Computed values

r2SCAN+rVV10 gives the reaction Ga* + F* + HCOOH(g) → Ga(HCOO)* + HF(g) at a top Ga atom (originally bonded to 5 F) on a-GaF3 (in-plane supercell area: 1.39 nm2) (remark: not checked against measurements; one site of one small amorphous model) a reaction energy of the ligand's uptake of -0.45 eV. HSE06-D3(BJ)//r2SCAN+rVV10 gives the reaction HfH3* + F* + H2(g) → HfH4* + HF(g) at a top Hf atom (originally bonded to 6 F; already out on the surface, 6.3 Å from its lattice site) on fluorinated (-111) facet of m-HfO2 carrying 18.3 F per square nanometre (rebuilt surface geometry, in-plane cell area 1.31 nm²) (remark: not checked against measurements; includes a rearrangement of the surface; the last uptake includes an O atom's return to its site; the surface has many rebuilt forms, and lower ones may exist; the surface is metastable, as it has a lower form) a reaction energy of the ligand's uptake of 1.69 eV. ωB97M-V//r2SCAN+rVV10 gives the reaction Zr(OCH3)2* + F* + Si(CH3)3(OCH3)(g) → Zr(OCH3)3* + SiF(CH3)3(g) at the added Zr atom (originally bonded to 6 F) on β-ZrF4(100) plus one ZrF4 formula unit (in-plane supercell area: 1.54 nm2) (remark: not checked against measurements) a reaction energy of the ligand's uptake of -0.42 eV. ωB97M-V//r2SCAN+rVV10 predicts that the reaction Ba(NMe2)* + F* + HNMe2(g) → Ba(NMe2)2* + HF(g) at a top Ba atom (originally bonded to 7 F) on BaF2(111) (1.48 nm² cell) (remark: not checked against measurements) has a reaction energy of the ligand's uptake of 2.18 eV.